Computed values

In8P3As5 in Pm
functional: GFN1-xTB (tight binding)
remark: without LO-TO splitting
highest Γ-point phonon frequency: 338 cm-1

Au2CuIn in P3m1
functional: PET-MAD-S 1.6 (machine-learned potential)
remark: without LO-TO splitting
highest Γ-point phonon frequency: 209 cm-1

CaTl2Si2 in P4mm
functional: PET-OMat-S (machine-learned potential)
remark: without LO-TO splitting
highest Γ-point phonon frequency: 379 cm-1

ordered In0.5Al0.5N in P3m1
functional: PBEsol
remark: without LO-TO splitting
highest Γ-point phonon frequency: 707 cm-1

HfWO5 in Pmn21
functional: MACE-MPA-0 (machine-learned potential)
remark: without LO-TO splitting
highest Γ-point phonon frequency: 859 cm-1

MgCuZn2 in Fm-3m
functional: PET-OMat-S (machine-learned potential)
remark: without LO-TO splitting
highest Γ-point phonon frequency: 269 cm-1

Sn4Se5S3 in Cm, +4.5% uniaxial strain along [001], other dimensions held
functional: PBE+D3(BJ)
remark: without LO-TO splitting
highest Γ-point phonon frequency: 297 cm-1

Hf3Si3N8 in P-6
functional: PET-OMat-S (machine-learned potential)
remark: without LO-TO splitting
highest Γ-point phonon frequency: 938 cm-1